At the r²SCAN level, Mg₈Si₃Ge [Pm3̄m] shows a formation energy from the elements of -0.24 eV per atom. According to r²SCAN, VWSi₄ [P4/mmm] has a formation energy from the elements of -0.36 eV per atom. At the PBEsol level, delafossite PtCoO₂ shows a formation energy from the elements of -0.94 eV per atom. At the PBEsol+D3 level, Na2HgO2 [I4/mmm] (remark: doubtful: it includes the strain energy of another functional's geometry) shows a formation energy from the elements of -1.15 eV per atom. At the r²SCAN level, Sr2Bi [I4/mmm] shows a formation energy from the elements of -0.94 eV per atom. According to rSCAN, ZrSiC₂ [P3m1] (remark: doubtful: it includes the strain energy of another functional's geometry) has a formation energy from the elements of -0.13 eV per atom. According to PBEsol, Sr₂ZnN₂ [I4/mmm] has a formation energy from the elements of -0.66 eV per atom. At the LDA level, BaSrCd₄As₄ [C2/m] (remark: doubtful: it includes the strain energy of another functional's geometry) shows a formation energy from the elements of -0.66 eV per atom.